Formula & Space group & Case & Method & Remark & Result \\
\hline
α-quartz SiO2 & P3_221, trigonal & nearest-neighbor Sn_{Si}–F_{O} pair, charge +1, atom: Sn with 4 O at 1.88 to 2.24 Å, part of the defect & HSE06 ΔSCF on r2SCAN geometries & such values missed their lab check, which had only other elements & Sn 3d core-level binding energy shift relative to substitutional Sn on the Si site in charge state 0 1.70 eV \\
tetragonal rutile SnO2 & - & nearest-neighbor V_{O}–In_{Sn} pair, charge +1, atom: Sn with 5 O at 1.95 to 2.04 Å, 2.3 Å from the defect & r2SCAN ΔSCF & such values missed their lab check, which had only other elements & Sn 3d core-level shift (CLS) referenced to the ideal bulk crystal 0.83 eV; initial-state contribution to the Sn 3d core-level shift relative to the perfect crystal 0.88 eV; screening contribution to the Sn 3d binding-energy shift with respect to the pristine crystal -0.05 eV \\
monoclinic HfO2 & P2_1/c, monoclinic & nearest-neighbor O_{i}–Sn_{Hf} pair, charge 0, on the O site with 3 Hf at 2.04 to 2.14 Å, atom: Sn with 7 O at 2.04 to 2.23 Å, part of the defect & PBEsol ΔSCF on r2SCAN geometries & such values missed their lab check, which had only other elements & Sn 3d core-level binding energy shift relative to substitutional Sn on the Hf site in charge state 0 0.14 eV \\
diamond cubic Si & Fd-3m & B on Si's site next to Sn on Si's site, charge -1, atom: Sn with 1 B at 2.29 Å and 3 Si at 2.56 Å, part of the defect & r2SCAN ΔSCF & such values missed their lab check, which had only other elements; one k-point can split like atoms by about 0.3 eV & Sn 3d core-level binding energy shift relative to substitutional Sn on the Si site in charge state 0 -0.40 eV; initial-state component of the Sn 3d XPS chemical shift, referenced to tin substituting for silicon in the 0 charge state -0.42 eV; Sn 3d XPS shift due to final-state effects (referenced to tin substituting for silicon in the 0 charge state) 0.02 eV \\